Calculated properties

According to r²SCAN+rVV10, a free-standing (010) film of 6 cation layers cut from polar orthorhombic (Pca21) ZrO2 (polar axis c, 2×1 cell, bare, doped with 1 Si for Zr per 54 Å² cell, dopants in the second cation layer) (remark: not checked against measurements) has a ⟨ECoN⟩ of Si of 5.9, an average Si bond length of 1.818 angstrom, a mean QTAIM charge of Si of 3.23 e and a mean per-bond change in bond vector at large distances from the dopants of 0.03 angstrom.
According to r²SCAN+rVV10, a free-standing HfO2 slab (parent phase: monoclinic P21/c, orientation: (111), cation layers: 6) (bare, doped with 1 Si for Hf per 49 Å² cell, dopants in the outermost cation layer) (remark: not checked against measurements) has a ⟨ECoN⟩ of Si of 3.9, an average Si bond length of 1.645 angstrom, a mean QTAIM charge of Si of 3.19 e and a mean per-bond change in bond vector at large distances from the dopants of 0.02 angstrom.